Computed values

Measurements on C (Fd-3m) find a = 3.567 Å (diamond, 298 K, recovered after high-pressure laser heating, powder XRD) and a density of 3.51 g/cm³ (diamond, type IIa). PBE gives cubic diamond (C) a lattice constant a of 3.571 angstrom, a D_calc of 3.505 g/cm3, an average nearest-neighbor distance of 1.546 angstrom, a shortest C–neighbor distance in the first coordination shell of 1.546 angstrom and a distance from carbon to the furthest atom in its first coordination sphere of 1.546 angstrom.

PBEsol gives ordered LiTa0.5Nb0.5O3 (P4/m, tetragonal) an electron band mass of 0.44 m_0.

PBEsol predicts that LaO6Sc2Y (P4/mmm, tetragonal) has a lowest ω_opt(Γ) (< 0 if imaginary) of -211.4 1/cm.

HSE06@PBE predicts that Cl8Ge3 (P2_1/c, monoclinic) (+1.6% uniaxial deformation along [010], cell otherwise fixed) has a calculated energy gap of 2.4 eV.